Calculated properties

At the level of a mean-field microkinetic model on rev-vdW-DF2 (worse than guessing on published processes), thermal ALD of Pt on Pt(111) from Pt(CH3)3Cp, then HI, then H2 (doses: 10 Pa for 2 s then 100 Pa for 10 s then 100 Pa for 10 s, with 5 s purges) (remark: this model missed its lab check; the precursor already loosens a ligand as it lands; the model has no sink for the precursor's carbon, so any that stays limits growth; by-products leave only because the model's crowding weakens their binding; self-limited growth, with solid C favoured) shows a net per-cycle Pt growth at 100 °C of 0.36 atoms/nm².